Computed values

Compound	Symmetry	System	Functional	Remark	Relative energy vs. the P3m1 ordering with 20% heteroatomic pairs [meV/atom]
trigonal ZrHf2SiC4	P3m1, No. 156	P3m1 order with 30% unlike pairs	r²SCAN	-	1.096
trigonal WHfSi2C4	P3m1, No. 156	P3m1 order with 30% unlike pairs	HSE06	doubtful: it includes the strain energy of another functional's geometry	26.24
trigonal Mo2NbSiC4	P3m1, No. 156	P3m1 order with 30% unlike pairs	HSE06	doubtful: it includes the strain energy of another functional's geometry	12.20
trigonal ordered In0.25Ga0.375Al0.375As	P3m1, No. 156	P3m1 order with 0% unlike pairs	PBEsol	-	-1.342
hexagonal ordered Mg0.2Hg0.8S	P63mc, No. 186	-	r2SCAN+D4	doubtful: it includes the strain energy of another functional's geometry	0.321
trigonal TiHf2SiC4	P3m1, No. 156	P3m1 order with 40% unlike pairs	PBEsol	-	-45.74
hexagonal ordered Zr0.75Ti0.25Sb0.5As0.5	P-6m2, No. 187	P3m1 order with 15% unlike pairs	PET-MAD-S 1.6 (machine-learned potential)	doubtful: a label or description may not fit the structure that was computed	0.992
CdMg2ZnS4	P3m1	P3m1 order with 10% unlike pairs	HSE06	-	0.747
trigonal MoW2SiC4	P3m1, No. 156	P3m1 order with 40% unlike pairs	optB88-vdW	doubtful: it includes the strain energy of another functional's geometry	1.188
trigonal MoTaSi2C4	P3m1, No. 156	P3m1 order with 10% unlike pairs	HSE06	doubtful: it includes the strain energy of another functional's geometry	6.383
MgCdHg2Se4	P3m1	P3m1 order with 10% unlike pairs	PBEsol	-	-1.513
trigonal TiWSi2C4	P3m1, No. 156	P3m1 order with 40% unlike pairs	RPA@r2SCAN	-	74.24
trigonal ordered Mg0.25Cd0.5Hg0.25Te	P3m1, No. 156	P3m1 order with 10% unlike pairs	AM05	doubtful: it includes the strain energy of another functional's geometry	-1.181
trigonal Ga4NP2As	P3m1, No. 156	P3m1 order with 40% unlike pairs	HSE06	doubtful: it includes the strain energy of another functional's geometry	-1.685
trigonal TiTa2Si2C5	P3m1, No. 156	P3m1 order with 40% unlike pairs	OFR2	doubtful: it includes the strain energy of another functional's geometry	38.08